{"formula": "Ga5NP4", "sg": "Imm2", "xc": "LDA", "remark": "doubtful: the gap is so narrow that the bands may be inverted", "hole eff. mass (directional harmonic avg.) [m₀]": 0.330}
{"formula": "Zn6SSe2Te3", "sg": "Pm", "xc": "r2SCAN-L", "hole eff. mass (directional harmonic avg.) [m₀]": 0.274}
{"formula": "CdLuAlSe3Te", "sg": "P1", "xc": "r2SCAN", "hole eff. mass (directional harmonic avg.) [m₀]": 1.316}
{"formula": "Pb3HgSe2Te2", "sg": "P3m1", "xc": "AM05", "remark": "doubtful", "hole eff. mass (directional harmonic avg.) [m₀]": 0.505}
{"formula": "Ca3SiO5", "sg": "P-43m", "xc": "PBEsol", "remark": "doubtful", "hole eff. mass (directional harmonic avg.) [m₀]": 2.276}
{"formula": "CuBiO2", "sg": "C2/m", "xc": "r2SCAN", "remark": "doubtful", "hole eff. mass (directional harmonic avg.) [m₀]": 2.097}
{"formula": "Cs2TeO4", "sg": "I-42m", "xc": "PBEsol", "remark": "doubtful", "hole eff. mass (directional harmonic avg.) [m₀]": 7.015}
{"formula": "AgAuCuVTe4", "sg": "P222", "xc": "r2SCAN", "hole eff. mass (directional harmonic avg.) [m₀]": 0.427, "maximum phonon frequency at Γ (simulation cell) [cm-1]": 270.5, "alloy formation enthalpy from the P-42m parent compounds Ag2CuVTe4 and Au2CuVTe4 [meV atom⁻¹]": -0.111}
{"formula": "NaZnP", "sg": "P-6m2", "xc": "r2SCAN", "hole eff. mass (directional harmonic avg.) [m₀]": 0.275}
{"formula": "Ba2BN2Cl", "sg": "R-3m", "xc": "PBEsol", "remark": "doubtful", "hole eff. mass (directional harmonic avg.) [m₀]": 2.209}
{"formula": "Pb7SnS8", "sg": "Fm-3m", "xc": "r2SCAN", "remark": "doubtful: the gap is so narrow that the bands may be inverted", "hole eff. mass (directional harmonic avg.) [m₀]": 0.079}
{"formula": "Rb5KO2Te", "sg": "P4/mmm", "xc": "HISS", "remark": "doubtful", "hole eff. mass (directional harmonic avg.) [m₀]": 2.109}
{"formula": "Y2O2ClI", "sg": "P4mm", "xc": "r2SCAN", "remark": "doubtful", "hole eff. mass (directional harmonic avg.) [m₀]": 0.721}
{"formula": "Zn4HfSn3O12", "sg": "P-1", "xc": "PBEsol", "remark": "doubtful: two programs disagree under PBEsol", "hole eff. mass (directional harmonic avg.) [m₀]": 1.966}
{"formula": "KLiBe2P2", "sg": "P-3m1", "xc": "PBEsol", "remark": "doubtful", "hole eff. mass (directional harmonic avg.) [m₀]": 0.439}
{"formula": "NaNbO2", "sg": "R3m", "xc": "r2SCAN", "hole eff. mass (directional harmonic avg.) [m₀]": 0.700}
{"formula": "ordered Cs1.5Rb0.5Te", "sg": "P-4m2", "xc": "PBEsol", "hole eff. mass (directional harmonic avg.) [m₀]": 1.774, "G_H [GPa]": 4.53, "modulus of elasticity (Hill average) [GPa]": 12.03, "single-crystal elastic constant C11 [GPa]": 17.50, "single-crystal elastic constant C12 [GPa]": 9.43}
{"formula": "CdSbCl", "sg": "P21/m", "xc": "rVV10", "hole eff. mass (directional harmonic avg.) [m₀]": 0.483, "G_H [GPa]": 8.43, "modulus of elasticity (Hill average) [GPa]": 22.14, "VRH Poisson's ratio": 0.313}
{"formula": "HgHfF6", "sg": "R-3", "xc": "AM05", "remark": "doubtful: it relaxed to a cell whose proportions differ from the given one's by over 8%", "hole eff. mass (directional harmonic avg.) [m₀]": 2.323}
{"formula": "LaLu5WO12", "sg": "P1", "xc": "PBEsol", "remark": "doubtful", "hole eff. mass (directional harmonic avg.) [m₀]": 2.345}
{"formula": "Ga4As2PSb", "sg": "I-4", "xc": "r2SCAN", "hole eff. mass (directional harmonic avg.) [m₀]": 0.134, "alloy formation enthalpy from the I-42m parent compounds Ga4P3Sb and Ga4As3Sb [meV atom⁻¹]": 4.457}
{"formula": "Ba3As6N8O6", "sg": "P-3", "xc": "MGGAC", "remark": "doubtful", "hole eff. mass (directional harmonic avg.) [m₀]": 2.081}
{"formula": "MgCd2WO6", "sg": "R3", "xc": "r2SCAN", "hole eff. mass (directional harmonic avg.) [m₀]": 2.508, "G_H [GPa]": 70.13, "modulus of elasticity (Hill average) [GPa]": 180.4, "single-crystal elastic constant C11 [GPa]": 273.9, "single-crystal elastic constant C12 [GPa]": 126.2}
{"formula": "AlSnTe3", "sg": "P-31m", "xc": "r2SCAN+rVV10+SOC", "remark": "doubtful", "hole eff. mass (directional harmonic avg.) [m₀]": 0.561}
{"formula": "BaSr3CaTe5", "sg": "Cm", "xc": "PBEsol", "hole eff. mass (directional harmonic avg.) [m₀]": 0.333, "maximum phonon frequency at Γ (simulation cell) [cm-1]": 165.7, "alloy formation enthalpy from the C2/m parent compounds BaCa4Te5 and BaSr4Te5 [meV atom⁻¹]": 4.406}
{"formula": "BeCdHgTe3", "sg": "P3m1", "xc": "rMGGAC", "hole eff. mass (directional harmonic avg.) [m₀]": 0.316}
{"formula": "ordered Sr0.75Ca0.25O2", "sg": "P2", "xc": "MS2", "remark": "doubtful", "hole eff. mass (directional harmonic avg.) [m₀]": 1.692}
{"formula": "Li3Hg2In3Te8", "sg": "P-4", "xc": "PBEsol", "hole eff. mass (directional harmonic avg.) [m₀]": 0.248, "G_H [GPa]": 11.14, "modulus of elasticity (Hill average) [GPa]": 29.64, "single-crystal elastic constant C11 [GPa]": 37.55, "single-crystal elastic constant C12 [GPa]": 23.62}
{"formula": "OsPSb", "sg": "Pmn2_1", "xc": "PBEsol", "hole eff. mass (directional harmonic avg.) [m₀]": 0.877, "G_H [GPa]": 117.2, "modulus of elasticity (Hill average) [GPa]": 288.3, "VRH Poisson's ratio": 0.231, "polycrystalline longitudinal elastic wave velocity v_l [km s⁻¹]": 5.600}
{"formula": "BiTeF", "sg": "P3m1", "xc": "vdW-DF3-opt2", "hole eff. mass (directional harmonic avg.) [m₀]": 0.438, "G_H [GPa]": 15.54, "modulus of elasticity (Hill average) [GPa]": 40.38, "single-crystal elastic constant C11 [GPa]": 93.43, "single-crystal elastic constant C12 [GPa]": 37.34}
{"formula": "Cs2Cd2SSe2", "sg": "C2/m", "xc": "r2SCAN", "remark": "doubtful", "hole eff. mass (directional harmonic avg.) [m₀]": 0.816}
{"formula": "YTeF", "sg": "Cmcm", "xc": "SG4", "hole eff. mass (directional harmonic avg.) [m₀]": 0.396}